First-principles data

[one-shot HSE06 on r2SCAN+rVV10 orbitals and geometries] slab model of the orthorhombic Pca21 HfO₂ (011) surface (free-standing, 8 cation layers), polar axis along c, 2 H₂O adsorbed on each surface per 37 Å² cell (remark: not checked against measurements; the bare film is only metastable; sensitive to the arrangement of H): shift in bulk-based ionization potential from the bare-slab value (averaged over both surfaces) = -0.45 eV
[one-shot HSE06 on r2SCAN+rVV10 orbitals and geometries] a free-standing (011) film of 8 cation layers cut from non-polar orthorhombic (Pbcn) Hf0.5Zr0.5O2, indexed on a 4.9 × 5.7 × 5.2 Å cell, Hf and Zr in alternate planes, with 2 H2O taken up on each face per 38 Å² cell (remark: not checked against measurements; it may have no barrier to the lower form; sensitive to the arrangement of H; only metastable): shift in bulk-based ionization potential from the bare-slab value (averaged over both surfaces) = -0.57 eV
[r2SCAN+rVV10] slab model of the orthorhombic Pca21 ZrO₂ (101) surface (free-standing, 4 cation layers), spontaneous polarization along c, positive termination takes up 1 OH⁻ and negative termination 1 H⁺, both per 37 Å² (remark: not checked against measurements; the bare film is only metastable; sensitive to the arrangement of H): shift in bulk-based ionization potential from the bare-slab value (averaged over both surfaces) = 0.12 eV